DFT results

Compound  Symmetry  Case  Functional  Result
LiAlSnSe4  I-4  -  PET-MAD-S 1.6 (machine-learned potential)  elastic constant C44 25.99 GPa; Poisson's ratio (Hill average) 0.251; longitudinal speed of sound in a polycrystal 3.327 km/s; transverse speed of sound in a polycrystal 1.919 km/s; elastic Debye temperature 212.1 K
MnRh2Al4  R-3m  -  PET-OMat-S (machine-learned potential)  elastic constant C44 53.81 GPa; Poisson's ratio (Hill average) 0.296; longitudinal speed of sound in a polycrystal 6.244 km/s; transverse speed of sound in a polycrystal 3.361 km/s; elastic Debye temperature 454.0 K
InSH  P-6m2  -  r2SCAN  elastic constant C44 -7.26 GPa
ScIrPdB2  I-4m2  on the lattice of ScIrCoB2  MACE-MPA-0 (machine-learned potential)  elastic constant C44 113.8 GPa; Poisson's ratio (Hill average) 0.376; longitudinal speed of sound in a polycrystal 6.911 km/s; transverse speed of sound in a polycrystal 3.076 km/s; elastic Debye temperature 462.2 K